First-principles data

Compound	Case	Functional	Remark	Core-level O 1s binding-energy shift (relative to its element's mean in the defect-free film) [eV]
InGaZnO4 quenched into the amorphous state at 3 K ps⁻¹	O atom (neighbours Ga at 1.83 Å (which has 4 O), Zn at 2.01 Å (4 O), Zn at 2.05 Å (5 O), Zn at 2.30 Å (5 O)), pristine, quenched model 8	r2SCAN ΔSCF	not checked against measurements; a learned potential made the glass	-0.25